First-principles data

harmonic transition-state theory on rev-vdW-DF2 predicts that the reaction CuCl* → Cu* + Cl* on Al-terminated θ-CuAl2(001) precovered with 6.8 CH3 per nm² (1.46 nm² cell) (remark: this method missed its lab check on clean surfaces' barriers; the surface itself rearranges; the layer rearranges into a higher form than its reference, and a lower one may exist; an adsorbed state may be short-lived; the saddle has no imaginary mode on a rigid slab) has a log10 k_f(200 °C) in s⁻¹ of 6.5, a log10 k_f(300 °C) in s⁻¹ of 7.4 and a log10 k_f(400 °C) in s⁻¹ of 8.1.
optB88-vdW//rev-vdW-DF2 gives SiF2I2 adsorbed on Si-terminated tetragonal MoSi2(112) (remark: the same calculation in rev-vdW-DF2 missed its lab check) a surface binding energy of the adsorbate, E_b (negative if bound) of -0.66 eV and a reaction energy of formation from gaseous HF, SiH₄, HI and H₂ of -4.55 eV.
scalar-relativistic r²SCAN gives a neutral Ne atom interacting with a neutral Rb atom in vacuum (lowest of the calculated electronic states) an E(HOMO) at a distance of 0.2 Å of -4.07 eV, an E(HOMO) at a distance of 0.25 Å of -4.30 eV, an E(HOMO) at a distance of 0.3 Å of -3.42 eV, an E(HOMO) at a distance of 0.35 Å of -4.50 eV, an E(HOMO) at a distance of 0.4 Å of -4.10 eV and an E(HOMO) at a distance of 0.45 Å of -3.78 eV.
non-spin-polarized r²SCAN+rVV10//rev-vdW-DF2 in VASP gives the dissociation of adsorbed CH₃C(CH)C(CH₃)CHO into adsorbed CH₃C(C)C(CH₃)CHO and H on Ru(10-15) (remark: the same calculation in rev-vdW-DF2 missed its lab check; these minima needn't be the lowest) a ΔE‡_fwd relative to the local minimum adjoining the TS on the reactant side of 0.066 eV and a reverse barrier from the local minimum just after the transition state of 0.795 eV.
HSE06 ΔSCF on r²SCAN+rVV10 geometries predicts that a surface Hf atom (bonded to 7 O; 1.9 Å below the adsorbate-free surface's top heavy atom) beside reacted ClF3 (split into ClF2 (on Hf) and F (on Hf)) on monoclinic HfO₂(-111) hydroxylated to 2.3 bridged and 2.3 terminal OH groups/nm² (areal coverage of 0.76 per square nanometer) (remark: its lab check passed, but had no case like this; other products may be lower; less sure for a transition metal in a compound) has a Hf 4f7/2 binding energy shift relative to the substrate peak of 0.16 eV.
transition-state theory on optB88-vdW//r²SCAN+rVV10 (no better than guessing on published processes) gives the initial uptake of (2,4-dimethylpentadienyl)(ethylcyclopentadienyl)ruthenium after the inhibitor butylphosphonic acid (100 Pa; a layer with a one-molecule gap in each cell wherever it stays, which leaves SiOCH with none) on pristine Ru(0001) against a methylated amorphous SiO₂ model of SiOCH bearing 2.8 Si-CH₃ and 1.4 OH groups per nm² (gas-phase precursor at a pressure of 10 Pa) (remark: r2SCAN+rVV10 missed its lab check on sticking probabilities; first steps on ideal surfaces, not a film's selectivity; one patch of a glass that a learned potential made; the slab may have a lower form; this approach missed its lab check on selectivity; uptake on Ru(0001) is rough; uptake on SiOCH may be too low) a log10 of the uptake rate ratio of Ru(0001) to SiOCH at 250 °C of -19.3.
PBEsol ΔSCF on r²SCAN+rVV10 geometries predicts that an O atom (in C3NiO3; bonded to C; O-C 1.17 Å; one of 2 alike) of reacted Ni(CO)4 (split into C3NiO3 (on Al and Ni) and CO (on Ni)) on bare NiAl(110) (coverage 1.08 per nm²) (remark: its lab check passed, but had no case like this; other products may be lower) has a binding energy of the O 1s photoemission line (zero at the Fermi level, calibrated using one measured line) of 531.46 eV.
rev-vdW-DF2 gives the reaction TaCp(CO)3* → TaCp(CO)2* + CO* on Al-terminated Al3Ta(110) a stretched Ta-C bond length in the TS geometry (bond breaking) of 2.27 Å, an abs(ν_imag) at the TS, rigid slab of 118 cm-1, a net Bader charge on the adsorbate in the activated complex of -1.81 e and a ΔZPE‡ (forward) of -0.03 eV.
RPBE//rev-vdW-DF2 gives the dissociation of adsorbed CH₃NH into adsorbed CH₂NH and H on Mo(111) (remark: not checked against measurements) a reaction energy E_rxn, non-interacting separate adsorbates of -0.06 eV.
a collision-limit estimate on CCSD(T)//PBE0-D3(BJ) gives the gas-phase reaction ZrCp(NMe2)3 → Zr(NMe2)3 + Cp (remark: not checked against measurements) a log10 of the upper limit to the high-pressure-limit rate constant (s⁻¹) at 200 °C of -25.0, a log10 of the upper limit to the high-pressure-limit rate constant (s⁻¹) at 300 °C of -17.1 and a log10 of the upper limit to the high-pressure-limit rate constant (s⁻¹) at 400 °C of -11.6.
PBEsol on rescaled r²SCAN geometries gives an extra Cl atom in amorphous MoN (mean over cells, most stable site half filled in equilibrium with ideal Cl2 gas) (remark: not checked against measurements; a site's energy may be too low, if the glass itself settled; a most stable site has a host atom moved to another place, and a lower one may have been missed; the glass itself settled at a site, which makes this unsure; a learned potential made the glass) a decimal logarithm of the gas-phase pressure in bar at 25 °C of -24.7, a decimal logarithm of the gas-phase pressure in bar at 100 °C of -17.9 and a decimal logarithm of the gas-phase pressure in bar at 400 °C of -5.9.
r²SCAN+rVV10 gives the band of the symmetric Ge-H stretch of GeH3 bonded to Si (one mode per cell) at the reacting site after the step GeH4(g) → GeH3* + H* (at the two atoms of one dimer (bare Si and bare Si)) on clean Si0.75Ge0.25(001)-2×1 (2.4 nm² cell) (remark: not checked against measurements; this method's intensities are noisy on Si and Ge, and weak ones by twofold or more; the product may have lower forms) an integrated IR absorption intensity per cell, polarised along the surface normal of 6.5 km/mol.
HSE06 on r²SCAN+rVV10 geometries predicts that the 180° domain boundary on (31-40) in wurtzite ZnO (stepped IDB* (a kink each 3½ cells), propagating through movement of those kinks, under -2% c-plane biaxial strain) (remark: not checked against measurements) has a domain-wall energy of 178.5 mJ/m² and an energy barrier for domain-wall motion by one step, per unit area of 81.7 mJ/m².
PBE0-D3(BJ) gives the gas-phase reaction Rh(thd)3 + NH3 → Rh(NH2)(thd)2 + Hthd (thd: 2,2,6,6-tetramethyl-3,5-heptanedionato) a modulus of the imaginary harmonic frequency of the transition structure of 183 cm-1, a TS N-H bond distance (cleaving bond) of 1.710 Å, a TS Rh-O bond distance (cleaving bond) of 2.175 Å, a TS O-H bond distance (bond being made) of 1.035 Å and a TS Rh-N bond distance (bond being made) of 1.981 Å.
r²SCAN + Boltzmann transport with a constant mean free path gives In₉Ni₁₃ in C2/m (relaxed using the r2SCAN functional, b the shortest axis and a the longest) (remark: this method missed its lab check; the bands' parts of the mean Hall coefficient nearly cancel, so unequal scattering could change even its sign) a low-field ordinary Hall constant at 295 K, averaged over field directions (positive if hole-like) of -1.07 ×10⁻¹⁰ m³/C.
r²SCAN-D4/SMD//B3LYP-D4 gives the breaking of the zinc–oxygen bond by aqueous HF₂⁻ in the Zn(OH)(H₂O)₂–OZn(OH)(H₂O)₂ cluster model of indium, gallium, zinc or tin oxide (for example IGZO or ITO) (3 additional explicit H₂O, etchant at 1 mol L⁻¹, path starting with binding of the new group at the metal center) (remark: this method missed its lab check; includes the metal's uptake of water; the metal may hold too few waters; forms with a further bridge, which can be much lower, were left out) a reactant-complex free energy at 25 °C, referenced to the free reactants of -40.0 kJ/mol, a first transition-state free energy referenced to the reactants at infinite separation (zinc–fluorine bond formation, 25 °C) of -27.6 kJ/mol, a G(intermediate) − G(separated reactants) at 25 °C (bond intact, new non-aqua ligand on the metal) of -46.6 kJ/mol, a Gibbs energy of the second transition state relative to the separated reactants (Zn-O forms and Zn-O breaks, 25 °C) of -2.3 kJ/mol and a ΔG of the product complex vs. separated reactants (25 °C) of -32.3 kJ/mol.
ωB97X-D3(BJ) gives the gas-phase conversion of TiI₄ to Ti(SiCl₃)I₃ via silylation by Si₂Cl₆ with release of SiCl₃I a Δ_rS(298 K, 1 bar) of 14.0 J/(mol K) and a ΔZPVE from reactants to products of -0.7 kJ/mol.
rev-vdW-DF2 gives adsorbed CNC(CH₃)NC on Ni(111) a q_Bader(ads) of -0.71 e, a ΔΦ (after minus before adsorption) at one adsorbate per 0.85 nm² of -0.62 eV and an ω_max of the adsorbate (harmonic) of 3065 cm-1.
rev-vdW-DF2 predicts that RhO(hexafluoroacetylacetonate) adsorbed on Rh(211) (hfac: hexafluoroacetylacetonate) has a q_Bader(ads) of -1.36 e, a ΔΦ (after minus before adsorption) at one adsorbate per 1.78 nm² of 0.47 eV and an ω_max of the adsorbate (harmonic) of 3028 cm-1.
r²SCAN gives an O atom (bonded to 1 Ga and 2 Zn; to 1 In, 1 Ga and 2 Zn without the defect; 2.38 Å from the defect) at an O vacancy holding two H (charge +2; as one H on metal and a hydroxyl; the missing O was bonded to 1 In, 1 Ga and 2 Zn; nearest metals In at 2.0 Å, Zn at 2.2 Å, Zn at 2.4 Å, Ga at 2.6 Å and Zn at 3.5 Å) in amorphous In-Ga-Zn oxide (In:Ga:Zn = 1:1:2) (remark: such values missed their lab check; a learned potential made the glass; includes a lasting rearrangement of the glass) a nuclear quadrupole coupling constant C_Q of ¹⁷O of 5.23 MHz and a quadrupolar asymmetry parameter η_Q of 0.47.
RPBE//rev-vdW-DF2 gives the reaction 8 Al3Sc(s) + Sc(MeCp)3(g) → 6 Al4C3(s) + 9 ScH2(s) + 3/2 H2(g) (remark: this method missed its lab check, putting depositions too far uphill) a ΔE_rxn (electronic) of -1.08 eV, a Gibbs free energy of reaction at 200 °C and 1 bar partial pressure of each gas of -1.73 eV, a Gibbs free energy of reaction at 300 °C and 1 bar partial pressure of each gas of -1.36 eV and a Gibbs free energy of reaction at 400 °C and 1 bar partial pressure of each gas of -1.01 eV.
rev-vdW-DF2 gives adsorbed CCN on Si-terminated tetragonal WSi₂(112) a shortest C–Si bond length between adsorbate and surface of 1.89 Å, a shortest C–W bond length between adsorbate and surface of 2.30 Å, a shortest N–Si bond length between adsorbate and surface of 1.81 Å, an adsorbate C–C bond length of 1.39 Å and a carbon–nitrogen bond length in the adsorbate of 1.27 Å.
DD-RSH-CAM predicts that titanium-site molybdenum in tausonite (TiSrO₃) has a shortest Mo–O separation, defect charge -1 of 2.04 Å and a molybdenum displacement from the lattice site in the -1 charge state of 0.00 Å.
r²SCAN+rVV10 gives the reaction SiCl2(g) → SiCl2* (addition to dangling bonds; one Si atom bonds to the bare site) at a bare Si atom at a step's edge on otherwise H-covered 4H-SiC(000-1) with bilayer steps (a neighbouring Si bears H, 2.62 nm² cell) (remark: not checked against measurements) an overall reaction energy, from the separated reactants to the product of -1.95 eV.